{"formula": "Al3Ba3SiGe2", "sg": "R32", "xc": "r2SCAN+rVV10", "remark": "doubtful: it includes the strain energy of another functional's geometry", "mixing energy relative to BaAlGe and BaAlSi in the P-6m2 structure [meV/atom]": -0.400}